Simulation summary

Formula & Space group & System & Method & Remark & Result \\
\hline
hydroxylated α-Al2O3(0001) slab carrying 15.3 bridging OH groups per square nanometer of surface & - & C atom (in a molecule with no bond to the surface; bonded to H, O and C) of intact adsorbed benzaldehyde, adsorbed at an areal density of 0.73/nm² & r2SCAN on r2SCAN+rVV10 geometries & - & ground-state partial charge on C from Bader analysis 1.00 e \\
amorphous Ga-Zn oxide (Ga:Zn = 1:2) & - & O atom (bonded to 1 Ga and 3 Zn; 3.77 Å from the defect) at interstitial H (charge +1; as a hydroxyl; nearest metals Zn at 2.5 Å, Ga at 2.5 Å, Zn at 2.6 Å, Zn at 2.9 Å and Zn at 3.1 Å) & LAK on r2SCAN geometries & such values missed their lab check; a learned potential made the glass & ¹⁷O quadrupolar coupling constant C_Q -2.22 MHz \\
amorphous Ga-Zn oxide (Ga:Zn = 5:1) & - & O atom (bonded to 3 Ga at 1.84 to 1.95 Å), defect-free, quenched sample 3 & r2SCAN with semicore states & such values missed their lab check; a learned potential made the glass & ¹⁷O quadrupolar coupling constant C_Q 6.15 MHz \\
two-atom system of uncharged Os and Tl in free space & - & lowest state found, a positive value means Tl is the positive end of the dipole & scalar-relativistic r2SCAN & - & dipole moment μ at an interatomic distance of 1 Å -2.38 D; dipole moment μ at an interatomic distance of 1.1 Å -3.28 D; dipole moment μ at an interatomic distance of 1.2 Å -0.52 D; dipole moment μ at an interatomic distance of 1.3 Å -2.46 D; dipole moment μ at an interatomic distance of 1.4 Å -1.82 D; dipole moment μ at an interatomic distance of 1.5 Å -1.14 D \\
amorphous InGaZnO4 with 6.9 OH groups/nm² & - & N atom (in C12H33N4Zr; bonded to 2 C and Zr, and to Ga of the surface) of reacted Zr(NEtMe)4 (turned into C12H33N4Zr (with H from the slab, on Ga and O)), adsorbed at an areal density of 0.43/nm² & HSE06 ΔSCF on r2SCAN+rVV10 geometries & its lab check passed, but had no case like this; one small patch, and a learned potential made the glass; the surface is metastable, as it has a lower form; other products may be lower & BE(N 1s) relative to E_vac of the surface prior to adsorption (single-line experimental calibration) 403.11 eV \\
ordered Hf0.5Zr0.5O2 & Pc, no. 7 & antimony replacing hafnium (Sb_Hf), polar orthorhombic phase, Hf and Zr in alternate (001) planes, charge 0, spin 1/2, about C1 symmetry, nucleus: O with 2 Zr at 2.11 to 2.23 Å, 1 Hf at 2.19 Å and 1 Sb at 2.33 Å, 2.33 Å from the atom with the most spin & r2SCAN on HSE06 geometries & this charge is never the stable one; in a test radical the isotropic part was over 25% off the all-electron value & ¹⁷O A_iso -55.2 MHz; anisotropic ¹⁷O hyperfine coupling constant b (A∥ = a + 2b) -14.3 MHz \\
1H-WS2 monolayer, free-standing, with two side-by-side S vacancies in the upper S plane and one Sr atom & - & initial adsorption site, atom arriving from below & r2SCAN+rVV10 & - & Bader effective charge of Sr, positive for electron loss 1.51 e; Hirshfeld moment on Sr 0.00 Bohr magnetons; spin moment of the whole cell (N↑ − N↓) 0.0 Bohr magnetons; d_min(Sr–S) 3.05 angstrom; d_min(Sr–W) 3.29 angstrom \\
Si0.5Ge0.5(100)-p(2×2) (clean, asymmetric-dimer model) & - & C atom (in CH3AlCl; bonded to 3 H and Al) of reacted AlMe2Cl (split into CH3AlCl (on Ge and Si) and CH3 (on Si)), adsorbed at an areal density of 0.82/nm² & HSE06 ΔSCF on r2SCAN+rVV10 geometries & not checked against measurements; one random arrangement of the alloy; other products may be lower & C 1s BE shift from the vapor-phase Me2AlCl value for C with bonds to 3 H and Al -1.06 eV \\